Computed values

Measurements on Sb2Te3 (trigonal, R-3m) find a formation enthalpy of -57 kJ/mol. We ran PET-OMAD-S (machine-learned potential) on orthorhombic Sb2Te3 [Fmm2, orthorhombic] (remark: doubtful: it includes the strain energy of another functional's geometry) and found that its ΔH_f is -0.10 eV atom⁻¹.
When LaCoPtSi2 [P4/nmm] (spins ferromagnetic) is calculated with r²SCAN, the volume per atom is 17.2 Å³ per atom.
When tetragonal ordered Ge0.5Sn0.5Ta2C2 [I-4, tetragonal] is calculated with MGGAC, the computed band-gap energy is 0.00 eV.
We ran r²SCAN on trigonal ZnSnSe [P3m1, trigonal] and found that its crystallographic density D_x is 6.480 g cm⁻³, its average nearest-neighbor distance is 2.699 angstrom, its unit cell dimension a is 3.857 angstrom, its c is 5.233 angstrom and its average nearest-neighbor distance at the 6-coordinate Sn site is 2.957 angstrom.
When cubic ZrFeCo4 [F-43m, cubic] is calculated with SevenNet-0 (machine-learned potential), the bulk elastic modulus is 198 GPa.
When monoclinic C2H12Ga2N2 [P2_1/c, monoclinic] (+2.25% [001]/[010] shear strain) is calculated with HSE06+BSE, the binding energy E_bind of the lowest momentum-direct exciton is 1.303 eV, the energy of the lowest optically active exciton is 4.918 eV and the index of refraction n at a wavelength of 589 nm accounting for electron-hole attraction is 1.837.
We ran rev-vdW-DF2 on Cr2Se2ClI [Pmm2] and found that its magnetic moment per atom is 1.00 μB/atom.
When tetragonal Tl2CuAuI6 [I4/mmm, tetragonal] is calculated with PET-OMAD-S (machine-learned potential), the ΔH_f is -0.37 eV atom⁻¹.